Task: estimate the DD-RSH-CAM with spin-orbit coupling result for the calcium aluminum selenide CaAl2Se4 in Cccm.
Answer: calculated electronic band gap 4.42 eV

Q: What does DFT (r2SCAN) give for the magnesium manganese arsenide MgMn2As2 in P-4m2?
A: The density is 4.35 g/cm3 and the cohesive energy is 3.34 eV per atom.

Q: What does DFT (r2SCAN) give for quadruple perovskite CaPd3V4O12?
A: The largest local moment is 0.88 μB, the saturation magnetic polarisation Js is 0.23 T, the spin polarization ratio at the Fermi energy (absolute value) is 100 % and the ferromagnetic stabilization energy relative to the lowest competing magnetic order is 57 meV per magnetic atom.

Q: What does r2SCAN+U give for CsFeMo2O8 in P-3?
A: The density is 3.83 g/cm3 and the ΔE vs. competing phases is -16 meV per atom.

Q: What does r2SCAN+rVV10 give for trirutile Li2GeF6?
A: The incompressibility is 63 GPa.

Q: What does DFT (PBE) give for intermetallic FeNi in Pm-3m?
A: The largest local moment is 2.81 μB, the saturation magnetic polarisation Js is 1.76 T, the spin polarization ratio at the Fermi energy (absolute value) is 79 % and the ferromagnetic stabilization energy relative to the lowest competing magnetic order is 28 meV per magnetic atom.
In experiments on Fe0.5Ni0.5 (alloy, Fm-3m), the ordered moment is 2.6 μB (for Fe, neutron diffraction and magnetometry). In experiments on FeNi (Fm-3m), the saturation magnetisation is 1.596 T (298 K).

Q: What does r2SCAN+U give for the manganese iron fluoride Mn2FeF6 in Cmmm?
A: The ΔEf is -2.81 eV per atom.

Task: estimate the DFT (r2SCAN) result for UTa5Ga4 in P4/m.
Answer: largest local moment 1.99 μB, saturation magnetic polarisation Js 0.00 T, spin polarization ratio at the Fermi energy (absolute value) 0.0 % and ferromagnetic stabilization energy relative to the lowest competing magnetic order -14 meV per magnetic atom

Task: estimate the DFT (r2SCAN) result for the rubidium copper titanium selenide Rb2Cu2TiSe4 in P222 (remark: the crystal is unstable).
Answer: reaction energy for release of solid selenium 1.08 eV per Se atom

Task: estimate the DFT (PBE) result for intermetallic LiAl in P63/mmc.
Answer: net spin moment 0.00 Bohr magnetons per atom

Task: estimate the r2SCAN+U+rVV10 result for Cr2OF5 in C2 (remark: the magnetic order is undecided).
Answer: largest local moment 2.11 μB, saturation magnetic polarisation Js 0.66 T and ferromagnetic stabilization energy relative to the lowest competing magnetic order -2 meV per magnetic atom

Q: What does PBEsol+DMFT at 600 K give for the zinc iron oxide ZnFe5O8 in F-43m?
A: The magnetic-ion contribution to the states at the poorer edge of that gap is 41 %.